Simulation summary

Within transition-state theory on r2SCAN+rVV10 (no better than guessing on published processes), the initial uptake of bis(ethylcyclopentadienyl)ruthenium after the inhibitor acetylacetone (enol) (100 Pa; a layer with a one-molecule gap in each cell wherever it stays) on wurtzite CoO(0001) with 5.7 bridging OH per nm² (a model of cobalt's native oxide) versus methylated amorphous SiO2 (a model of SiOCH), with 2.8 Si-CH3 and 1.4 OH per nm² (precursor at 10 Pa) (remark: this method missed its lab check on sticking probabilities; first steps on ideal surfaces, not a film's selectivity; one patch of a glass that a learned potential made; the slab may have a lower form; this approach missed its lab check on selectivity; uptake on SiOCH may be too high; uptake on oxidised Co is rough) is found to have a log10 of the uptake rate on oxidised Co over that on SiOCH (250 °C) of 6.7 and a log10 of the uptake rate on oxidised Co over that on SiOCH (350 °C) of 5.5.